Computed values

compound; space group; system; theory; remark; E_vac − EF [eV]
AlGeTe3; -; Bi substituting for Ge in a sheet, 1 in 4; DFT-PBEsol; doubtful; 5.13
Zr3ZnIn2; P4/mmm; (110) face, 6.5 Å thick; DFT-HSE06; -; 3.79
PdNi2Zn3; -; (110)-oriented film, about 8 Å thick, with manganese in place of the outermost nickel; DFT-HSE06; -; 4.56
Pd3In2As; Cmc2_1; (100) face, 11.6 Å thick; DFT-PBEsol; doubtful: the cells may differ in a second way, such as a distortion that only some of them made, so their differences needn't come from the stated change; 4.31
La6AlTe2; P-62m; (10-10) face, 14.9 Å thick; r2SCAN+D3(BJ)-ATM; -; 2.96
Zr3Nb2N5; C2/m; (100) face, 13.8 Å thick; DFT-HSE06; -; 4.67
CoPt8; I4/mmm; (110) surface, 11.7 Å film; DFT-HSE06; doubtful; 5.53
Y3Cu4Zn2; C2/m; (010) surface, 8.5 Å film; vdW-DF3-opt2; -; 3.80
CoPt5; P4/mmm; (101) face, 10.6 Å thick; DFT-HSE06; doubtful; 5.05
MnFeB2; Amm2; (010) surface, 4.3 Å film; DFT-PBEsol; -; 4.70
Y4Al2O; I4/mmm; (100) surface, 4.5 Å film; r2SCAN+rVV10; -; 2.78
ScZrPSe; R3m; (11-20) face, 3.7 Å thick; v2-sregTM; -; 4.02
CaAuGa; -; (100)-oriented film, thickness: approx. 8 Å, indexing: ordered cell, substitution: Ba for outermost Ca; DFT-HSE06; -; 2.09
Nb3Mo2Ru; Cmmm; (010) face, 13.5 Å thick; r2SCAN+SOC; -; 4.32
La2Ru2Ga2C; C2/m; (010) face, 10.6 Å thick; DFT-r2SCAN; -; 3.53
ScSbTe; I4/mmm; (100) surface, 10.3 Å film; SCAN+rVV10; doubtful; 4.68
LaBiTe; Pnma; (100) face, 12.0 Å thick; r2SCAN+SOC; -; 4.37
RuNi5; Pmmn; (010) face, 11.2 Å thick; DFT-PBEsol; -; 4.95
SrRh2Zn2; I4/mmm; (100) surface, 4.3 Å film; r2SCAN+D3(BJ)-ATM; -; 3.35
SrLaGe4; I-4m2; (100) face, 6.7 Å thick; DFT-HSE06; -; 3.48
Sr2Pt2GaAl; Ibam; (110) face, 11.4 Å thick; DFT-r2SCAN; -; 3.00
ZrTi2VN4; R-3m; (11-20) face, 4.5 Å thick; HISS; -; 2.98
PtAs; P63/mmc; (10-10) surface, 10.1 Å film; DFT-r2SCAN; -; 4.94
ReB2-type RuB2; -; (11-20) face, 8.7 Å thick; v2-sregTM; -; 5.19
Hf3C2N; P-3m1; (10-10) face, 8.4 Å thick; vdW-DF3-opt2; -; 4.64
Rb2TaCl6; Fm-3m; (111) face, 17.2 Å thick; DFT-r2SCAN; -; 3.33
Sc5Co; C2/m; (100) surface, 5.1 Å film; r2SCAN+rVV10; -; 3.52
Mg2Au2Ag3; C2/m; (100) face, 8.8 Å thick; DFT-r2SCAN; -; 3.57
Pd3AgCu2; P-3m1; (10-10) surface, 7.1 Å film; DFT-HSE06; -; 4.80
LaPd2Ga; R-3m; (11-20) face, 4.4 Å thick; DFT-r2SCAN; -; 3.74
MgHfSn2; R-3m; (10-10) face, 5.7 Å thick; r2SCAN+SOC; -; 3.84
Pd6SnSb2; P-62m; (10-10) face, 12.9 Å thick; DFT-PBEsol; -; 4.68